Simulation summary

YAl(BO3)2 (R-3, No. 148) | r2SCAN | enthalpy of formation: -3.2 eV per atom